When antipolar orthorhombic (Pbca) Hf0.5Zr0.5O2 with Co on 3.12% of the cation sites and compensating vacancies on 1.56% of the O sites (stress-free, one quasi-random Zr16Hf15CoO63 cell) is calculated with LDA (remark: not checked against measurements), the calculated energy band gap (counting any defect levels) is 0.5 eV. We ran HSE06-D3(BJ)//r2SCAN+rVV10 on H2 adsorbed on a full inhibitor layer of trichloro(propyl)silane (bound by Si(nPr)Cl3 + H* → SiC3H7Cl2* + HCl; 2.6 per nm²) on amorphous Si3N4 with 4.3 NH2 and 4.3 NH per nm² (1.16 nm² cell) (remark: r2SCAN+rVV10 missed its lab check on layers' densities and losses; one patch of a glass that a learned potential made; the slab has a lower form) and found that its non-dissociative adsorption energy (negative if bound) is -0.07 eV.